Computed values

ZrCu3 (Pmmn) by r²SCAN -> density of electronic states at ε_F 0.57 per eV per atom